interstitial H in amorphous In-Si oxide (In:Si = 5:1) | HISS (remark: a learned potential made the glass; not checked against measurements; leaves out levels buried in the valence band; some of its traps are shallow in r2SCAN, and may ionise in a larger cell) | standard deviation over sites of the filled Kohn-Sham defect level (charge -1, as a hydroxyl beside two trapped electrons) 0.45 eV
zincblende boron arsenide, As_B–V_B complex, most favourable atomic arrangement for each defect charge | DFT-r2SCAN (remark: the spin is unsure; not checked against measurements) | relaxation volume (charge +1, Fermi level at the valence band top) 14.6 Å³ | relaxation volume (charge +1, Fermi level at the conduction band bottom) 13.5 Å³ | slope of the formation energy with tensile biaxial strain in the (001) plane (charge +1, Fermi level at the valence band top, minimum over orientations) -237 meV/% | slope of the formation energy with tensile biaxial strain in the (001) plane (charge +1, Fermi level at the valence band top, maximum over orientations) -118 meV/% | slope of the formation energy with tensile strain under uniaxial stress along [110] (charge +1, Fermi level at the valence band top, minimum over orientations) -124 meV/% | slope of the formation energy with tensile strain under uniaxial stress along [110] (charge +1, Fermi level at the valence band top, maximum over orientations) -56 meV/%
gaseous NbCl4(OiPr)⁻, doublet, anion of: tetrachloro(isopropoxo)niobium | ωB97X-D3(BJ) | Hirshfeld charge on the Nb atom 0.62 e | least positive Hirshfeld charge on one Cl atom -0.39 e | most positive Hirshfeld charge on one Cl atom -0.33 e | Hirshfeld charge on the isopropoxo ligand -0.21 e | Hirshfeld spin population on the Nb atom 0.81 | lowest Hirshfeld spin population on one Cl atom 0.04
single-layer GaSe-structured InTe atop a polar single layer of α-In2Se3-structured Ga2Se3, √3×√3 on 2×2 cells, rotated by 30°, the polar layer strained to fit, the polar layer's dipole away from GaSe-type InTe, which lies on its sixfold side | r2SCAN+rVV10 (remark: not checked against measurements) | interlayer binding energy 12.51 meV/Å² | interlayer spacing between the facing atomic planes 3.630 Å | electrostatic potential step (vacuum above minus below) -1.252 V | electron transfer from the polar layer to GaSe-type InTe -1.46 ×10¹² cm⁻²
Ga DB backed by three N atoms near the interface of SiO2 with the polar faces of GaN, 0.7 Å into the GaN from interface 1, the Ga face, (0001), of GaN against SiO2, total charge 0, reaction: among the atoms of Ga• + H2S, a step that breaks Ga-O, Ga-O and S-H and forms Ga-H and Ga-S | DFT-HSE06 (remark: one path at one site in one model; not checked against measurements) | reaction energy (final less initial state) -1.13 eV
gas-phase ligand-exchange reaction WHCl4 + BH3 → WH2Cl3 + BH2Cl | ωB97X-D3(BJ) (remark: a structure keeps a stray imaginary mode) | W-H distance (new bond in the first product) 1.67 Å | W-H Mayer bond order (new bond in the first product) 0.92 | Hirshfeld charge on the W in the first product 0.44 e
HfSiO4 (hafnium silicate) [I41/amd, #141], Ni_Hf defect, charge 0, spin 1, about C1 symmetry, nucleus: O with 1 Si at 1.61 Å, 1 Ni at 2.02 Å and 1 Hf at 2.08 Å, 2.02 Å from the atom with the most spin | DFT-HSE06 | net p spin on the atom (in its PAW sphere) 0.044 electrons
HfZrO4 [Pc], Sc on Hf's site next to Si on Hf's site, polar orthorhombic phase, Hf and Zr in alternate (001) planes, charge 0, spin 1/2, about C1 symmetry, nucleus: Hf with 7 O at 2.10 to 2.23 Å, 3.63 Å from the atom with the most spin | PBEsol on HSE06 geometries (remark: a lower, rearranged state exists) | net spin on the atom (in its Voronoi cell) 0.000 electrons
a-SiO2 (4.1 OH/nm²), band of the Si-O stretch of OH bonded to Si (mixed with the motion of the slab's own bonds; the lower in wavenumber of 2 such; 4 modes per cell) at the reacting site before the step O-H* + SiMe2(NMe2)2 → O-SiMe(NMe2)2* + CH4, supercell cross-section 1.5 nm² | rev-vdW-DF2 (remark: one small patch, and a learned potential made the glass) | mean length of the stretching bonds 1.635 Å
a shorted capacitor of tetragonal (P4mm) KNbO3 (001) between LaO-ended LaNiO3(001) electrodes, 17 cation planes thick, ending in NbO2, cubic perovskite LaNiO3 strained to fit the film, started as one domain, polarity named as it started, planes counted from the interface that the polarization points away from | r2SCAN+rVV10 (remark: not checked against measurements; the film split into two opposed domains, so its polarization and field are only means) | out-of-plane polar cation-anion offset in cation plane 7 0.11 Å | out-of-plane polar cation-anion offset in cation plane 8 0.06 Å | out-of-plane polar cation-anion offset in cation plane 9 0.08 Å | out-of-plane polar cation-anion offset in cation plane 10 0.04 Å | out-of-plane polar cation-anion offset in cation plane 11 0.02 Å | out-of-plane polar cation-anion offset in cation plane 12 0.00 Å
CoSi2 (cobalt disilicide) [Fm-3m, #225], Ti_i–V_Co complex, in a hole beside the vacant site | DFT-PBEsol (remark: not checked against measurements; probably only metastable against splitting into two defects) | formation energy relative to that of off-center Ti on Co's site -1.09 eV | formation energy relative to that of Ti's most stable site (extreme Co-rich limit, where a native defect costs no energy) 1.50 eV | formation energy relative to that of Ti's most stable site (extreme Si-rich limit, where a native defect costs no energy) 0.64 eV | formation energy relative to that of Ti's most stable site (chemical potentials midway between their two extremes) 1.07 eV
interstitial O near the interface of SiO2 on the polar faces of 4H-SiC, 0.3 Å into 4H-SiC from interface 1, Si face (0001) of 4H-SiC against SiO2, bonded to 1 C + 1 Si at charge 0 and to 2 Si at charge -2 | TASK (remark: one site in one model; shallow levels aren't counted; the defect moves or rebonds away from this site; its depth differs with its charge) | stable charge with the Fermi level at the VBM of 4H-SiC 0.00 e | stable charge with the Fermi level at the CBM of 4H-SiC -2 e
transition state for diffusion of F into the N-terminated ε-TaN(10-11) surface, 1.2 F atoms per nm², between the lowest-energy site up to 2.15 Å below the surface and the lowest-energy site 2.15–4.3 Å below it | rev-vdW-DF2 (remark: the saddle leads to a state with a displaced host atom) | height of F above the clean surface's top atoms -4.23 Å | distance from F to the nearest Ta 1.95 Å | distance from F to the nearest N 2.25 Å | Bader charge of F -0.80 e
Ta(110) with its terrace covered by 0.8 Br per nm², etch step *Ta + *Br → TaBr(g) (the Ta is an adatom, and takes Br from the terrace), 1.23 nm^2 surface supercell | RPBE//r2SCAN+rVV10 (remark: not checked against measurements; a higher saddle may lie on the way; its electronic state is in doubt; the product is barely a minimum) | reverse barrier (from the adsorbed products) 0.01 eV
Ag atom dissolved interstitially in amorphous Zr2Al2O7, q = +1, cell-to-cell mean | DFT-r2SCAN (remark: a learned potential made the glass) | Bader charge of Ag (at the transition state of migration) 0.53 e | net spin moment (at the transition state of migration) 0.0 μB | distance from Ag to its nearest atom (at the transition state of migration) 2.05 Å | strain energy of the glass (at the transition state of migration) 2.12 eV
wurtzite aluminum nitride, Si_Al–V_N complex, charge -1, Cs symmetry, local vibrational mode: the highest of 2, mostly of atoms other than the defect's Si, in a phonon gap | DFT-r2SCAN (remark: its lab check passed, but had no case like this) | harmonic wavenumber 602 cm-1 | harmonic wavenumber (³⁰Si in place of ²⁸Si at the defect's Si) 601 cm-1 | harmonic wavenumber (¹⁵N in place of ¹⁴N at an N 1.86 Å from the defect's Si) 598 cm-1